Calculated properties

Formula & Space group & Method & Calculated E$_{g}$ [eV] \\
\hline
CaAl2HfO6 & I-42m & WC & 3.09 \\